Simulation summary

| Formula | Space group | Functional | Result |
|---|---|---|---|
| BaMgO2 | #123 | hybrid DFT (HSE06) | calculated band gap E_g 1.37 eV |
| Cu5SbZr | #123 | hybrid DFT (HSE06) | D(E) averaged from about 0.2 eV below to about 0.2 eV above E_F 0.440 states/eV per atom |